DFT results

r²SCAN gives BaAg4In2 (I4/mcm) an average QTAIM atomic volume of Ba of 29.0 Å3, an average QTAIM atomic volume of Ag of 21.9 Å3 and an average QTAIM atomic volume of In of 24.6 Å3.
r²SCAN predicts that Ca2RhPtGe4 (Amm2) has a compression modulus of 73 GPa.
r²SCAN predicts that La3Pt4Ga2 (C2/m) has a number of electrons in occupied 4s states per Ga atom of 1.2, a barycentre of the filled part of the Ga 4s band referenced to the Fermi energy of -6.64 eV, a number of electrons in occupied 4p states per Ga atom of 2.0 and a barycentre of the filled part of the Ga 4p band referenced to the Fermi energy of -3.05 eV.
r²SCAN+rVV10 gives LiY5Se8 (F-43m) a shortest Li–Se bond length of 2.63 angstrom and a shortest Y–Se bond length of 2.72 angstrom.
r²SCAN predicts that Ag2Sc2HfS6 (P-31m) has a formation enthalpy of -1.53 eV/atom.
r²SCAN gives La5Sn4 (C2/m) a number of electrons in occupied 5p states per Sn atom of 2.8 and a barycentre of the filled part of the Sn 5p band referenced to the Fermi energy of -1.91 eV.
r²SCAN predicts that Ta2W (C2/m) has a compression modulus of 234 GPa.
r²SCAN+rVV10 gives Rb2Pt3Se4 (Fmmm) a hole effective mass along c of 0.55 m0, a hole effective mass along the b axis of 0.60 m0 and an a-axis hole effective mass of 1.7 m0.
r²SCAN gives LiCdPuO5 (C2/c) a total magnetic moment per atom of 0.00 μB per atom.
r²SCAN gives V3MnRh6 (P21/m) a formation enthalpy of -0.41 eV/atom.
r²SCAN+rVV10 shifted to the HSE06 gap gives C15H12FN3O2 (P-1) a threshold energy for direct absorption of 1 per micrometer of 3.68 eV, a calculated blueshift of the absorption onset from the bandgap of 0.06 eV, a threshold energy for direct absorption of 10 per micrometer of 3.77 eV, a direct-transition absorption coefficient α(589 nm) of 0.00 per μm and an ideal solar cell efficiency η (thickness L = 0.5 μm, direct absorption) of 0.6 %.
r²SCAN+rVV10 predicts that the 121Sb Mössbauer resonance in Rb6AlSb3 (P21/m) has a ⟨δ⟩ relative to InSb of 0.94 mm/s.
r²SCAN gives ScZr2Ni4Ge2Si2 (Immm) a Zr quadrupolar coupling constant CQ (absolute value) of 21.4 MHz, a maximum zirconium nuclear quadrupole resonance (NQR) frequency of 5.92 MHz, a Vzz(Ni) of 1.57 ×10²¹ V/m², an EFG asymmetry parameter η at the Ni site of 0.66, a Ni quadrupolar coupling constant CQ (absolute value) of 6.17 MHz and a maximum nickel nuclear quadrupole resonance (NQR) frequency of 3.30 MHz.
r²SCAN predicts that ordered KNa0.5Li0.5S (Ibam) has an average QTAIM atomic volume of K of 22.6 Å3, an average QTAIM atomic volume of Na of 9.2 Å3, an average QTAIM atomic volume of Li of 3.8 Å3 and an average QTAIM atomic volume of S of 41.9 Å3.
r²SCAN+rVV10 predicts that La6C2N (C2/m) has an elastic constant C44 of 17.7 GPa, an elastic constant C55 of 29.9 GPa, an elastic constant C66 of 14.1 GPa, an elastic constant C15 of 4.4 GPa, an elastic constant C25 of 10.3 GPa and an elastic constant C35 of 11.3 GPa.
r²SCAN+rVV10 predicts that Ba2IrInN (P4/mmm) has an unscreened Drude plasma frequency ħω_p of 3.59 eV, a minimum principal-axis bare plasma energy ħω_p,min of 2.90 eV, a lowest plasmon energy of 10.36 eV, a plasmonic FOM (−Re ε/Im ε) at 633 nm of 1.1, a solar absorptance of an opaque sample of 39 % and a visible light transmission (VLT) through a 10 nm film of 51 %.